Computed values

Calculations on YWB4 (Pbam) with Slack's formula on r2SCAN's elastic constants yield a Slack-model lattice thermal conductivity κ_L at 300 K of 50.5 W/m·K.

Calculations on Ni3ZnO7 (R-3, rhombohedral) with Slack's formula on r2SCAN+U's elastic constants yield a Slack-model lattice thermal conductivity κ_L at 300 K of 1.7 W/m·K.

Calculations on MnBi2O4 (P21/c, monoclinic) with Slack's formula on r2SCAN+U's elastic constants yield a Slack-model lattice thermal conductivity κ_L at 300 K of 0.6 W/m·K.

Calculations on spinel Mg2GeO4 with Slack's formula on r2SCAN's elastic constants yield a Slack-model lattice thermal conductivity κ_L at 300 K of 21.4 W/m·K.

With Slack's formula on r2SCAN's elastic constants, we obtain for LiNaKP7 (Pbca, orthorhombic) a Slack-model lattice thermal conductivity κ_L at 300 K of 0.1 W/m·K.